DFT results

With r2SCAN+rVV10, we obtain for a surface Mo atom (bonded to 10 Mo, and to O of the adsorbate; 0.2 Å above the adsorbate-free surface's top heavy atom; one of 3 alike) beside intact adsorbed Hf(OMe)4 on bare Mo(110) (coverage 0.89 per nm²) a shortest bond length Mo-Mo of 2.68 Å, a longest bond length Mo-Mo of 3.21 Å and a bond length Mo-O (to the adsorbate) of 2.14 Å.